Computed values

| Formula | Space group | Case | Theory | Remark | A_iso(¹⁷⁷Hf) [MHz] | Axial part (A∥ − A_iso)/2 of the ¹⁷⁷Hf hyperfine tensor [MHz] |
|---|---|---|---|---|---|---|
| monoclinic HfO2 | P21/c | phosphorus substituting for oxygen, charge +2, spin 1/2, on the O site with 3 Hf at a mean 2.08 Å, about C1 symmetry, nucleus: Hf with 6 O at 2.04 to 2.20 Å and 1 P at 2.50 Å, 2.5 Å from the atom with the most spin | r2SCAN on HSE06 geometries | this charge is never the stable one; the isotropic part lacks core polarization | 5.82 | 4.55 |